DFT results

Mn5Fe2Co7 [P4/mmm]; PET-OMat-S (machine-learned potential); volume: 11.6 Å³ per atom
Cs$_2$Hg$_2$Te$_3$ [C2/m]; PET-OMat-S (machine-learned potential); heat of formation: -0.58 eV/atom